Computed values

substitutional Mn on Mo sites at the (114)[1-10] symmetric tilt grain boundary of C11b-MoSi2, solute swapped for a Mo atom 2.1 Å from the plane of the boundary, one per 0.81 nm² of boundary area | DFT (r2SCAN) (remark: not checked against measurements) | ΔE_seg from a substitutional site in bulk MoSi2 (negative = attractive): -0.56 eV